First-principles data

ZrMoZn4 (space group F-43m) by DFT (r2SCAN) → mean Bader basin volume (Zr) 14.4 Å³, mean Bader basin volume (Mo) 19.4 Å³, mean Bader basin volume (Zn) 13.9 Å³
Eu4OCl6 (space group P63mc) by r2SCAN+rVV10 → electron density of states mass 0.28 m_e, effective density of conduction states at 300 K 3.6e+18 per cm³, distance to the next conduction band of its spin 0.13 eV, distance to the conduction bottom of the other spin 0.44 eV, hole density of states mass 19 m_e, effective density of valence states at 300 K 2e+21 per cm³
CaRhGa3 (space group I4mm) by DFT (r2SCAN) → electrons per atom (filled shells, Rh 4d) 8.5, band centre from the Fermi level (filled shells, Rh 4d) -2.49 eV, electrons per atom (filled shells, Ga 4s) 1.2, band centre from the Fermi level (filled shells, Ga 4s) -6.41 eV, electrons per atom (filled shells, Ga 4p) 2.2, band centre from the Fermi level (filled shells, Ga 4p) -3.16 eV
Tl6RuO6 (space group R-3) by DFT (r2SCAN) → states at the Fermi level 0.18 per eV per atom